Computed values

α-cristobalite SiO2(101) with 4.9 single silanols per nm², band of the Hf-O stretch of O bonded to Hf and Mg (mixed with the Mg-O stretch of O bonded to Hf and Mg; one mode per cell) at the reacting site after the step Mg-O-H* + HfCl4 → Mg-O-HfCl3* + HCl (earlier: MgCp2 binds at O-H and loses Cp as CpH, then H2O replaces the grafted group's Cp with OH, releasing CpH), 1.6 nm² cell
functional: rev-vdW-DF2
remark: such values missed their lab check in r2SCAN+rVV10; the product may have lower forms
harmonic wavenumber: 902 cm-1

product complex (PC) for the ligand exchange SnCl2(g) + In(CH3)3(g) → Sn(CH3)Cl(g) + In(CH3)2Cl(g), spin singlet
functional: ωB97M-V//ωB97X-D3(BJ)
remark: not checked against measurements
enthalpy at 298 K relative to the separated reactants: -131.6 kJ/mol

wurtzite ZnO with substitutional Na on 8.33% of cations, charge-compensated by O vacancies on 4.17% of the O sublattice, 0 GPa, Zn44Na4O46 quasirandom supercell, single configuration, one polar domain
functional: r2SCAN
remark: the same calculation in r2SCAN+rVV10 missed its lab check
piezoelectric constant d33: 12.8 pm/V
piezoelectric constant d31: -6.3 pm/V
piezoelectric constant d15: -14.3 pm/V
piezoelectric constant d33,f of a clamped film (along c): 6.52 pm/V

amorphous InZnO_x (In/Zn = 1/5), O atom (neighbours Zn at 1.90 Å (which has 3 O), Zn at 1.98 Å (4 O), Zn at 2.02 Å (4 O), In at 2.44 Å (6 O); 2.45 Å from the defect) at an O vacancy (charge +2; the missing O was bonded to 4 Zn; nearest metals Zn at 2.0 Å, Zn at 2.1 Å, Zn at 2.3 Å, Zn at 2.5 Å and Zn at 3.3 Å)
functional: HSE06 on r²SCAN geometries
remark: such values missed their lab check; a learned potential made the glass; includes a lasting rearrangement of the glass
quadrupole coupling C_Q of ¹⁷O: -1.71 MHz
field-gradient asymmetry η: 0.63

SiH2I adsorbed on Si-terminated NiSi2(111) precovered with 8.7 Cl per nm², slab cell with a surface area of 1.15 nm²
functional: rev-vdW-DF2
remark: this method missed its lab check on clean surfaces; the surface itself rearranges; an adsorbed state may be short-lived
formation energy (against SiH4(g), HI(g) and H2(g)): -0.16 eV
change in adsorption energy from the clean surface (positive if weaker): 1.41 eV

Ni at the Σ3(112)[1-10] symmetric tilt GB in fcc Rh, solute in place of Rh, solute density per area 5.65 nm⁻²
functional: LDA + Landauer transport
remark: the same calculation in r2SCAN missed its lab check on pure metals' clean boundaries; the functionals differ widely on the added resistance; what a magnetic solute adds depends strongly on the functional; the functionals differ on the solute's moment; may not be converged; its magnetic state is unsure
specific resistance of one spin channel alone (spin up): 0.740 fΩ m²
specific resistance of one spin channel alone (spin down): 0.740 fΩ m²

amorphous Ga-Zn oxide (Ga:Zn = 5:1), O atom (bonded to 2 Ga and 1 Zn at 1.81 to 2.09 Å), defect-free, quenched sample 8
functional: LAK on r²SCAN geometries
remark: such values missed their lab check; a learned potential made the glass
quadrupole coupling C_Q of ¹⁷O: 4.80 MHz

NH2/NH-terminated a-Si3N4 with 6.9 HF/nm² adsorbed (rearranged structure), 1.16 nm² slab cell
functional: HSE06//r²SCAN+rVV10
remark: a rebuilt layer, which a real surface needn't reach; one patch of a glass that a learned potential made; the starting surface has a lower form
shift of the vacuum level from the unmodified surface (against the potential deep in the slab): 0.41 eV

(10-10) face of AlN with one F adsorbed on each topmost Al site and one H on each topmost N site, etch step *AlF + *N + HF(g) + H2O(g) → *AlF-F + *N-H + H2O(g), where F is shared with Al (HF splitting its H-F bond over AlF and N, with H2O as the proton's relay), A_cell = 0.93 nm²
functional: r²SCAN+rVV10
zero-point correction to the activation barrier (from the adsorbed state): -0.06 eV
zero-point correction to the transition-state energy (relative to the separated reactants): 0.12 eV
zero-point correction to the co-adsorption energy of both molecules before reaction: 0.18 eV
zero-point correction to the reaction energy (from the separated reactants to the separated products): 0.08 eV

clean (101) face of TiO2 in the anatase structure, Cl atom (bonded to Ti, and to Ti of the surface; one of 3 alike) of intact adsorbed TiCl4, adsorbed at a surface density of 0.86 × 10¹⁴ per cm²
functional: r²SCAN+rVV10
bond length Cl-Ti: 2.55 Å
bond length Cl-Ti (to the surface): 2.41 Å
height above the adsorbate-free surface's top heavy atom: 1.6 Å

amorphous InZnO_x (In/Zn = 1/1), Zn atom (bonded to 4 O; 3.74 Å from the defect) at an O vacancy holding one H (charge +1; as H on metal; the missing O was bonded to 1 In and 2 Zn; nearest metals Zn at 1.7 Å, Zn at 1.9 Å, In at 2.2 Å, Zn at 3.3 Å and Zn at 3.5 Å)
functional: r2SCAN
remark: such values missed their lab check; a learned potential made the glass
quadrupole coupling C_Q of ⁶⁷Zn: 21.6 MHz
field-gradient asymmetry η: 0.69

RuTi (Pm-3m), vacancy-mediated Cr diffusion, on the Ru sublattice, in a pair with one Ru vacancy
functional: r2SCAN
remark: not checked against measurements; an upper bound; activation energies built on it missed their lab check
migration barrier (in all three dimensions): 4.17 eV
top of the highest hop in which the guest moves (above the lowest guest-vacancy pair): 2.98 eV